## α-quartz SiO2(0001) with 9.7 F per nm², etch step (*O)2SiF2 + HCl(g) → (*O)SiClF2 + *OH (HCl breaking the Si-O back bond), 1.44 nm² cell
r²SCAN+rVV10 results
remark: so low a frequency is only rough
lower limit on the imaginary-mode frequency νi at the saddle point: 176 1/cm